First-principles data

At the rev-vdW-DF2 level, TaPtSe4 (P-3m1, No. 164) (superlattice with 1/1 periodicity) shows a compression modulus of 40 GPa.

At the DFT (PBEsol) level, Ti2Ni2SiGe (Pmc21) (4 + 4 superlattice) shows a compression modulus of 181 GPa.